Calculated properties

PBEsol+D3(BJ) run on CuBSSe (Cc), (010) surface, t_film = 3.6 Å (remark: doubtful: it includes the strain energy of another functional's geometry) finished: specific surface energy = 0.72 J/m2
PET-OMat-S (machine-learned potential) run on ScHf3N4 (Pm-3m), neutral N vacancy (next to 6 Hf), 32-atom cell, from the pure elements finished: energy of formation = 3.74 eV
DFT-HSE06 run on Ag2GeSSe2 (Cmc21), (010) surface, 3.6 Å film finished: computed minimum direct band gap = 2.471 eV
PBEsol+SOC run on YSi3 (I4/mmm), lutetium-on-yttrium substitution (Lu_Y) (17-fold site), on 1 of 8 sublattice sites finished: density of electronic states g(E) within roughly 0.4 eV on either side of the Fermi level = 0.370 states/eV per atom
DFT-HSE06 run on NbTa2Sr4LiO12 (I4/mmm) finished: heat of formation = -3.01 eV/atom
DFT-HSE06 run on Ga2Co2Ge (P-3m1), (10-10) surface, t_film = 6.8 Å finished: E_vac − E_F = 4.59 eV
DFT-PBEsol run on Na2CdSTe (P3m1), (11-20) surface, 6.8 Å film finished: electron affinity χ = 3.12 eV
DFT-PBEsol run on Mg4K2Cs2SbAs3 (I4mm) (remark: doubtful) finished: total (electronic + ionic) dielectric constant = 12.7
DD-r2SCANH run on CuSiO3 (Pmma) (remark: not the ground state) finished: computed gap between the highest occupied and lowest unoccupied levels = 5.522 eV, maximum local spin moment = 0.783 μB
DFT-r2SCAN run on TiHf3Te8, bismuth-on-tellurium substitution (Bi_Te) (next to 3 Hf) in a sheet, on 1 of 24 sublattice sites finished: length of lattice vector a = 7.899 Å, out-of-plane distance between the outermost atoms = 3.699 Å, doped-site bond distance d_avg, averaged over the 3 nearest neighbours = 2.975 Å, ΔA_atom/A_atom = -0.394 %
DFT-HSE06 run on Mn4VTi3 (P4/mmm), neutral antisite vanadium on the titanium sublattice (site 1 of 2), 32 atoms per supercell (remark: doubtful: the average over energy may be far from the value at the Fermi level itself, and can even change the other way) finished: density of electronic states g(E) within roughly 0.4 eV on either side of the Fermi level = 0.764 states/eV per atom
MS0 run on YSb4Te7 (P-3m1), neutral H interstitial, 36-atom cell finished: density of electronic states g(E) within roughly 0.4 eV on either side of the Fermi level = 0.324 states/eV per atom